Calculated properties

At the ωB97X-D3(BJ) level, the reactant complex of the gas-phase silylation Ni(tmeda)Cl2 + SiH2Cl2 → Ni(SiHCl2)(tmeda)Cl + HCl (triplet; tmeda: tetramethylethylenediamine) shows a scissile Ni–Cl bond distance of 2.26 Å, a Mayer bond order of the Ni–Cl bond broken in the reaction of 0.71, a scissile H–Si bond distance of 1.47 Å, a Mayer bond order of the H–Si bond broken in the reaction of 0.94, a Ni-Si bond distance (bond that forms during the reaction) of 3.98 Å and a Mayer bond index of the Ni-Si bond that the reaction creates of 0.00.